Computed values

With rev-vdW-DF2, we obtain for Al substituting for Sc at the coincidence interface of Al3Sc(111) with two sheets of graphene (one antisite atom per 0.87 nm², matched at 3:16 surface cells, rotated by 30°, graphene strained by 1.8% and 1.8%) (remark: not checked against measurements; an idealized interface, with no sites tried inside the graphene) a segregation energy at the most stable site, relative to a substitutional site in bulk Al3Sc (negative = favorable segregation) of -0.86 eV.
Calculations on full-Heusler ScPd2Sn (r2SCAN structure) with LAK + Boltzmann transport with a constant relaxation time (remark: the same calculation in r2SCAN missed its lab check on Hall coefficients for a constant mean free path) yield a 295 K ordinary Hall coeff. (low field, − for electrons, + for holes) of 3.53 ×10⁻¹⁰ m³/C.
With HSE06+D3(BJ)//r2SCAN+rVV10, we obtain for a 2-atom Al cluster on monolayer WSe2 (lowest form found, unreacted with the surface) (remark: the same calculation in r2SCAN+rVV10 missed its lab check; the program warned about an electronic state) an average adatom–adatom binding energy per atom of the cluster, isolated-adatom reference (positive = attractive) of 0.40 eV, an energy cost of splitting off one atom as an isolated adatom of 0.80 eV and a mean adsorption energy per atom relative to free atoms (positive = exothermic) of 1.58 eV.
Calculations on B2 LaZn (r2SCAN structure) with r2SCAN (remark: the lattice has imaginary phonons at 295 K in one or more functionals) yield an average carrier speed at the Fermi level of 5.57 ×10⁵ m/s.
Calculations on V_O defect in the interface region of a-Al2O3 on a-InGaZnO4 (1.2 Å into the amorphous Al2O3 from interface 1, at a site bonded to 2 Al + 1 Ga) with HSE06 (remark: one site in one model; this method missed its lab check) yield an isotropic part of the 69Ga hyperfine tensor at the atom with the largest spin, charge state +1 of 2643.9 MHz.
Calculations on an isolated neutral Zn–Ag atom pair (lowest electronic state found, relative to the separate atoms) with scalar-relativistic MP2 (remark: not checked against measurements) yield an E_int at R = 0.9 Å of 245.8 eV, an E_int at R = 1 Å of 157.4 eV, an E_int at R = 1.1 Å of 100.6 eV, an E_int at R = 1.2 Å of 63.42 eV, an E_int at R = 1.3 Å of 39.81 eV and an E_int at R = 1.4 Å of 24.96 eV.
Calculations on the gas-phase reaction ZnH(NiPr2) → ZnH(NHiPr) + propene with CCSD(T)//PBE0-D3(BJ) (remark: not checked against measurements) yield a ΔH^‡(298 K), single step of 261.0 kJ mol⁻¹.
Calculations on the first intermediate in the aqueous cleavage of the Si-O bond of Si(OSi(OH)3)F2-OSi(OH)3 (a cluster model of SiO2) by HF with H3O⁺ (3 further explicit waters, etchant at 1 mol/L, its parts already together, associative path; at this point: adduct) with ωB97M-V/SMD//B3LYP-D4 yield a WBI of the Si–O bond to the leaving group of 0.68, an IAO charge on the central Si atom of 2.02 e and a net atomic charge of the leaving O from IAO population analysis of -1.02 e.